Sc2NbSi2 [P4/mbm, tetragonal], Zr substituting for Sc (Zr_Sc), 1-in-12 replacement
functional: DFT (PBEsol)
DOS near EF (about ±0.4 eV): 0.766 states/eV per atom

Sc5GeS5 [C2/m, monoclinic], Se substituting for S (Se_S) (site 2 of 3), 1-in-20 replacement
functional: BEEF-vdW
DOS near EF (about ±0.4 eV): 0.242 states/eV per atom

ScHfPd4Ga2 [P-6m2, hexagonal]
functional: TASK
DOS near EF (about ±0.4 eV): 0.479 states/eV per atom

VTaNbC3 [P3m1, trigonal]
functional: r2SCAN meta-GGA
DOS near EF (about ±0.4 eV): 0.403 states/eV per atom